When the B_Al-Ca_Al complex in wurtzite aluminium nitride (space group P6₃mc, no. 186) (defect charge of -1) is calculated with r²SCAN (remark: such values missed their lab check), the initial-state N 1s binding-energy shift from the perfect crystal (one atom 1.1 Å from the defect's centre) is -0.74 eV, the initial-state N 1s binding-energy shift from the perfect crystal (one atom 2.2 Å from the defect's centre) is -1.30 eV, the initial-state N 1s binding-energy shift from the perfect crystal (mean over 2 atoms 2.6 Å from the defect's centre) is 0.23 eV, the initial-state N 1s binding-energy shift from the perfect crystal (mean over 2 atoms 3.0 Å from the defect's centre) is -1.56 eV and the initial-state N 1s binding-energy shift from the perfect crystal (one atom 3.6 Å from the defect's centre) is -1.10 eV.

We ran r²SCAN on the Be_B-Si_B complex in h-boron nitride (0 charge state, lattice parameters fixed at experimental values) (remark: such values missed their lab check) and found that its initial-state N 1s binding-energy shift from the perfect crystal (one atom 0.9 Å from the defect's centre) is -1.35 eV, its initial-state N 1s binding-energy shift from the perfect crystal (one atom 2.0 Å from the defect's centre, the lower in value of 2 sorts there) is -1.50 eV, its initial-state N 1s binding-energy shift from the perfect crystal (one atom 2.0 Å from the defect's centre, the higher in value of 2 sorts there) is -0.05 eV, its initial-state N 1s binding-energy shift from the perfect crystal (one atom 2.7 Å from the defect's centre) is 1.83 eV, its initial-state N 1s binding-energy shift from the perfect crystal (one atom 2.8 Å from the defect's centre, the lower in value of 2 sorts there) is -1.81 eV and its initial-state N 1s binding-energy shift from the perfect crystal (one atom 2.8 Å from the defect's centre, the higher in value of 2 sorts there) is 0.04 eV.